cubic NbIr$_{3}$ in Pm-3m, Ti substitutional on Ir (Ti$_\text{Ir}$), sublattice concentration 1/24 by hybrid DFT (HSE06) -> D(E) averaged from about 0.4 eV below to about 0.4 eV above E$_{F}$ 0.301 states/eV per atom
filled beta-Mn-type Mo$_{3}$Pd$_{2}$N, S substitutional on N (S$_\text{N}$), sublattice concentration 1/4 by optB88-vdW -> D(E) averaged from about 0.4 eV below to about 0.4 eV above E$_{F}$ 0.597 states/eV per atom
Hf6Ga2N in P4/mmm by DFT (PBEsol) -> D(E) averaged from about 0.4 eV below to about 0.4 eV above E$_{F}$ 0.789 states/eV per atom
rhombohedral Sc$_{3}$InC in R-3m, P substitutional on C (P$_\text{C}$), sublattice concentration 1/7 by WC -> D(E) averaged from about 0.4 eV below to about 0.4 eV above E$_{F}$ 0.333 states/eV per atom
tetragonal MgWPt$_{2}$ in P4/mmm, Pb substitutional on Mg (Pb$_\text{Mg}$), sublattice concentration 1/8 by DFT (PBEsol) -> D(E) averaged from about 0.4 eV below to about 0.4 eV above E$_{F}$ 0.516 states/eV per atom
Mn12Si3Ge in Pm-3m by AM05 (remark: doubtful) -> D(E) averaged from about 0.4 eV below to about 0.4 eV above E$_{F}$ 0.954 states/eV per atom, spin polarization ratio near the Fermi energy 66.99 %, maximum local spin moment 2.339 μ_B
rhombohedral AuSn$_{3}$Te$_{4}$ in R3m, neutral antisite Te on the Sn sublattice (Te$_\text{Sn}$) (site 1 of 3), simulation box of 32 atoms by r2SCAN+SOC -> D(E) averaged from about 0.4 eV below to about 0.4 eV above E$_{F}$ 0.324 states/eV per atom
triclinic Hf$_{4}$Zr$_{3}$C$_{2}$N$_{5}$ in P1 by HSEsol -> D(E) averaged from about 0.4 eV below to about 0.4 eV above E$_{F}$ 0.233 states/eV per atom
Ba2CuGe3 in Fmmm, neutral Ba vacancy (next to 4 Cu and 8 Ge), 24-atom cell by hybrid DFT (HSE06) -> D(E) averaged from about 0.4 eV below to about 0.4 eV above E$_{F}$ 0.336 states/eV per atom
tetragonal Hf$_{2}$Zr$_{2}$O in P4/mmm, neutral Hf-site vacancy (V$_\text{Hf}$) (12-fold site), simulation box of 40 atoms by DFT (r2SCAN) -> D(E) averaged from about 0.4 eV below to about 0.4 eV above E$_{F}$ 0.753 states/eV per atom
triclinic WCo in P-1 by DFT (r2SCAN) -> D(E) averaged from about 0.4 eV below to about 0.4 eV above E$_{F}$ 0.839 states/eV per atom
tetragonal MnFe$_{9}$CoPt in P4mm by DFT (r2SCAN) -> D(E) averaged from about 0.4 eV below to about 0.4 eV above E$_{F}$ 0.584 states/eV per atom, spin polarization ratio near the Fermi energy -53.10 %, maximum local spin moment 3.336 μ_B
tetragonal Ca$_{2}$Cu$_{4}$Ga$_{3}$Si in P-4m2, Au substitutional on Cu (Au$_\text{Cu}$) (site 1 of 3), Au doping level: 25% by SOGGA (remark: doubtful) -> D(E) averaged from about 0.4 eV below to about 0.4 eV above E$_{F}$ 0.401 states/eV per atom
monoclinic Mo$_{2}$Re$_{2}$S$_{7}$Se in Pm, neutral Se interstitial (Se$_\text{i}$), simulation box of 24 atoms by r2SCAN+D3(BJ) (remark: doubtful: the cells may differ in a second way, such as a distortion that only some of them made, so their differences needn't come from the stated change) -> D(E) averaged from about 0.4 eV below to about 0.4 eV above E$_{F}$ 0.329 states/eV per atom
orthorhombic Ba$_{2}$Au$_{3}$Ga$_{4}$Ge in C222, Cd substitutional on Ga (Cd$_\text{Ga}$) (site 2 of 3), sublattice concentration 1/12 by r2SCAN+SOC -> D(E) averaged from about 0.4 eV below to about 0.4 eV above E$_{F}$ 0.468 states/eV per atom
trigonal TiCo$_{6}$Si$_{6}$ in P-31m, Sb substitutional on Si (Sb$_\text{Si}$) (site 1 of 3), sublattice concentration 1/18 by hybrid DFT (HSE06) -> D(E) averaged from about 0.4 eV below to about 0.4 eV above E$_{F}$ 0.228 states/eV per atom, maximum local spin moment 0.624 μ_B
cubic Ti$_{6}$Rh$_{7}$Al$_{16}$ in Fm-3m, Hf substitutional on Ti (Hf$_\text{Ti}$), sublattice concentration 1/6 by r2SCAN-L -> D(E) averaged from about 0.4 eV below to about 0.4 eV above E$_{F}$ 0.554 states/eV per atom
cubic CrNi$_{7}$ in Fm-3m, Pd substitutional on Ni (Pd$_\text{Ni}$) (next to 12 Ni), sublattice concentration 1/28 by DFT (PBEsol) -> D(E) averaged from about 0.4 eV below to about 0.4 eV above E$_{F}$ 1.590 states/eV per atom, spin polarization ratio near the Fermi energy -3.15 %, cell spin magnetic moment 17.52 μ_B, maximum local spin moment 1.982 μ_B
hexagonal ScAgGe in P-62m by hybrid DFT (HSE06) -> D(E) averaged from about 0.4 eV below to about 0.4 eV above E$_{F}$ 0.140 states/eV per atom
tetragonal PtNiCu$_{2}$ in P4/mmm, neutral Pt-site vacancy (V$_\text{Pt}$), simulation box of 32 atoms by optPBE-vdW -> D(E) averaged from about 0.4 eV below to about 0.4 eV above E$_{F}$ 1.280 states/eV per atom, cell spin magnetic moment 0.001 μ_B, maximum local spin moment 0.000 μ_B
monoclinic ordered Ti$_{5}$Al$_{0.5}$Ga$_{0.5}$ in C2/m by rSCAN -> D(E) averaged from about 0.4 eV below to about 0.4 eV above E$_{F}$ 1.188 states/eV per atom
monoclinic Sc$_{2}$Pd$_{5}$Au$_{5}$ in C2/m, neutral Au-site vacancy (V$_\text{Au}$) (next to 2 Au, 8 Pd and 2 Sc), simulation box of 36 atoms by DFT (r2SCAN) -> D(E) averaged from about 0.4 eV below to about 0.4 eV above E$_{F}$ 0.314 states/eV per atom
rhombohedral Sc$_{2}$CS in R-3m, neutral C-site vacancy (V$_\text{C}$), simulation box of 28 atoms by hybrid DFT (HSE06) -> D(E) averaged from about 0.4 eV below to about 0.4 eV above E$_{F}$ 0.165 states/eV per atom
tetragonal Pd$_{2}$AgCu$_{5}$ in I4/mmm, neutral Ag-site vacancy (V$_\text{Ag}$), simulation box of 32 atoms by DFT (PBEsol) -> D(E) averaged from about 0.4 eV below to about 0.4 eV above E$_{F}$ 0.389 states/eV per atom